DFT results

When MgF2 (P42/mnm) is measured, the band gap is 12.0 eV. Within PBEsol, rutile MgF2 in P42/mnm is found to have a computed band gap of 6.71 eV.
Within r²SCAN, zinc blende SiSn is found to have an energy relative to the I-4m2 structure of -316.8 meV/atom.
Ca$_{3}$H$_{2}$I$_{4}$ in I4/mmm, tetragonal was studied in r²SCAN, where its volume equals 39.1 Å³/atom.
CdMg$_{5}$Te$_{6}$ in C2, monoclinic (+1% uniaxial strain along [010]) was studied in LDA, where its longest distance from Cd to its first shell of neighbours equals 2.796 Å and its mean transverse strain equals -0.256 %.
Within PET-OMat-S (machine-learned potential), Sr$_{6}$Ru$_{2}$ZnO$_{12}$ in C2/m, monoclinic (+1.5% biaxial strain in the (001) plane) is found to have a volume of 14.6 Å³/atom.
Within PBE, ScInN2 in P4/mmm is found to have an elastic constant C33 of 275.6 GPa and an elastic constant C44 of 125.7 GPa.
Within PBE, Zn$_{5}$S$_{3}$Se$_{2}$ in Cm, monoclinic is found to have a volume of 21.5 Å³/atom.
Within LDA, Nb$_{2}$Cd$_{3}$As$_{4}$ in P$\bar{4}$3m, cubic is found to have a density of states within about 0.2 eV of the Fermi level of 0.724 states/eV per atom.
Hf$_{2}$N$_{2}$O in C2/c, monoclinic (-2% biaxial strain in the (001) plane) was studied in r²SCAN, where its electron effective mass equals 0.75 m_e.
Within PBEsol, a 2D form of V$_{2}$Te$_{2}$P is found to have a density of states within about 0.2 eV of the Fermi level of 0.601 states/eV per atom.
CrVO4-type PVO4 in Cmcm (-2.25% biaxial strain in the (001) plane) was studied in PET-OMat-S (machine-learned potential), where its energy relative to the unstrained cell equals 8.610 meV/atom and its mean in-plane stress, positive in tension equals -5.479 GPa.
Within SevenNet-0 (machine-learned potential), Ag2GaVTe4 in I-4 (+2% uniaxial strain along [001]) is found to have a volume of 31.5 Å³/atom.
Within GFN1-xTB (tight binding), TiSi$_{5}$C$_{6}$ in P3m1, trigonal is found to have a volume of 11.3 Å³/atom.
Within PET-OMAD-S (machine-learned potential), Ti$_{2}$NI in P$\bar{6}$m2, hexagonal is found to have a shear modulus (Hill average) of 82.87 GPa, a Young's modulus (Hill average) of 204.6 GPa, an elastic constant C11 of 275.4 GPa, an elastic constant C12 of 66.37 GPa, an elastic constant C13 of 50.65 GPa and an elastic constant C33 of 269.1 GPa.
Measurements on unstrained MgO (magnesia, Fm-3m) find a band gap of 7.8 eV. Within GW (G0W0 from LDA), wurtzite MgO in P63mc (-2.4% uniaxial strain along [1-100]) is found to have a computed band gap of 6.07 eV.
ScCu$_{2}$InO$_{4}$ in P$\bar{3}$m1, trigonal was studied in LDA, where its electron effective mass equals 0.49 m_e.
AlBN2 in Amm2 was studied in HSE06, where its computed smallest direct gap equals 3.988 eV.
Th$_{2}$P$_{2}$SeS in P2$_{1}$/m, monoclinic (at 4 GPa) was studied in PBEsol, where its density of states within about 0.4 eV of the Fermi level equals 0.300 states/eV per atom.
Fe$_{3}$CdSn in R3m, rhombohedral (+1.5% biaxial strain in the (0001) plane) was studied in PBE, where its magnetic moment equals 1.30 μB/atom.
Within revTPSS, SnP in Fm-3m (on the lattice of SnAs) is found to have a computed band gap of 0.00 eV.
Within PBEsol, Cd$_{5}$Se$_{4}$Te in I$\bar{4}$m2, tetragonal is found to have a volume of 29.4 Å³/atom.
Within PBEsol, Ti$_{4}$SiGe$_{3}$ in Pmm2, orthorhombic is found to have a volume of 17.1 Å³/atom.
Within PBE, KFeCr$_{2}$O$_{8}$ in C2/m, monoclinic (-2% biaxial strain in the (001) plane) is found to have a lattice constant a of 8.766 Å, a lattice constant b of 5.418 Å, a lattice constant c of 7.978 Å, a density of 2.873 g/cm³, a mean distance to the nearest neighbour of 1.779 Å and a shortest distance from Cr to its first shell of neighbours of 1.620 Å.
Sn$_{2}$GeSiO$_{8}$ in P$\bar{4}$m2, tetragonal was studied in rigid-ion Morse (force field), where its lowest optical phonon at the zone centre (negative if imaginary) equals 26.89 cm⁻¹.